Calculations on the reaction AsH3 → AsH2* + H* on OH-terminated amorphous HfO2 (6.7 OH nm⁻²) (A = 1.19 nm² per cell) with r²SCAN+rVV10 (remark: one patch of a glass that a learned potential made) yield a d_TS(As–O) of the bond formed in the reaction of 2.01 angstrom, a d_TS(H–Hf) of the bond formed in the reaction of 2.00 angstrom, a d_TS(As–H) of the bond cleaved in the reaction of 1.78 angstrom and a lower bound on the magnitude of the imaginary vibrational frequency at the transition state of 284 cm⁻¹.
Calculations on the reaction AsH3 → AsH2* + H* on OH-terminated amorphous Al2O3 (7.2 OH nm⁻²) (A = 1.11 nm² per cell) with r²SCAN+rVV10 (remark: one patch of a glass that a learned potential made; the slab has a lower form) yield a d_TS(As–O) of the bond formed in the reaction of 2.11 angstrom, a d_TS(H–Al) of the bond formed in the reaction of 1.74 angstrom, a d_TS(As–H) of the bond cleaved in the reaction of 1.92 angstrom and a lower bound on the magnitude of the imaginary vibrational frequency at the transition state of 270 cm⁻¹.